| Formula | Symmetry | Case | Method | Mean screening shift of the Te 3d5/2 core level [eV] |
|---|---|---|---|---|
| monoclinic KTa<sub>2</sub>Te<sub>4</sub> | #12 | element: Te | r²SCAN | 0.53 |